Simulation summary

nitrided SiO2 on Si0.75Ge0.25(110) with the in-plane lattice constant of Si, N dangling bond (backed by two Si) (charge +1; 0.2 Å into the Si0.75Ge0.25 from the interface; nearest its centre are N at 0.0 Å, Si at 1.7 Å and Si at 1.7 Å) in a stack | PBEsol on HSE06 geometries (remark: atoms' shifts narrowly missed their lab check; one small model of the interface; the defect has rebonded away from its first site) | defect-induced initial-state N 1s core-level shift for one atom 0.0 Å from the defect center: 1.26 eV | change in Si 2p binding energy on introducing the defect (initial-state model, single atom, lower in value of 2 kinds of site 1.7 Å from the defect centre): 0.75 eV | initial-state Si 2p BE shift due to the defect for the atom with the higher of 2 distinct values 1.7 Å from its center: 1.32 eV | defect-induced initial-state Si 2p core-level shift for one atom 1.8 Å from the defect center: 1.06 eV | defect-induced initial-state N 1s core-level shift for one atom 2.7 Å from the defect center: 0.35 eV | defect-induced O 1s XPS binding energy shift in the initial-state approximation, averaged over the 2 atoms forming the lower-valued of 2 sets located 2.8 Å from the center of the defect: 0.46 eV
Al0.25Ga0.75N with Si3N4 films on its polar faces, interstitial H (charge +1; 1.8 Å into the amorphous Si3N4 from the interface at the metal face (0001) of Al0.25Ga0.75N; nearest its centre are H at 0.0 Å, N at 1.0 Å and H at 1.6 Å) in a stack | PBEsol on HSE06 geometries (remark: atoms' shifts narrowly missed their lab check; one small model of the interface; includes a wider rearrangement of the stack; a bond of the stack has broken) | defect-induced initial-state N 1s core-level shift for one atom 3.4 Å from the defect center: 0.77 eV
Al2O3/GaN(0001) stack, interstitial H (charge +1; 2.2 Å into the GaN from the interface at the Ga face (0001) of GaN; nearest its centre are H at 0.0 Å, N at 1.0 Å and Ga at 2.0 Å) in a stack | PBEsol on HSE06 geometries (remark: atoms' shifts narrowly missed their lab check; one small model of the interface; the glass has partly ordered) | defect-induced initial-state N 1s core-level shift for one atom 2.8 Å from the defect center: 0.62 eV | defect-induced initial-state N 1s core-level shift for one atom 2.9 Å from the defect center: 0.34 eV | change in N 1s binding energy on introducing the defect (initial-state model, single atom, lower in value of 2 kinds of site 3.0 Å from the defect centre): 0.35 eV | initial-state N 1s BE shift due to the defect for the atom with the higher of 2 distinct values 3.0 Å from its center: 0.58 eV | defect-induced initial-state Ga 2p core-level shift for one atom 3.0 Å from the defect center: 0.39 eV | defect-induced initial-state N 1s core-level shift for one atom 3.1 Å from the defect center: 0.34 eV
SiO2/GaN(1-100) stack, Ga dangling bond (backed by three N) with added H (charge +2; 0.3 Å into the amorphous SiO2 from the interface; nearest its centre are O at 1.7 Å, Ga at 1.8 Å and N at 2.0 Å) in a stack | PBEsol on HSE06 geometries (remark: atoms' shifts narrowly missed their lab check; one small model of the interface; the passivant doesn't stay bonded at the defect; a bond of the stack has broken; the defect has rebonded away from its first site) | defect-induced initial-state N 1s core-level shift for one atom 3.1 Å from the defect center: 1.48 eV | defect-induced initial-state O 1s core-level shift for one atom 3.3 Å from the defect center: 1.19 eV | defect-induced initial-state Si 2p core-level shift for one atom 3.4 Å from the defect center: 1.08 eV | defect-induced initial-state Ga 2p core-level shift for one atom 3.5 Å from the defect center: 1.04 eV | defect-induced initial-state Ga 2p core-level shift for one atom 3.8 Å from the defect center: 1.15 eV | defect-induced initial-state N 1s core-level shift for one atom 3.9 Å from the defect center: 1.40 eV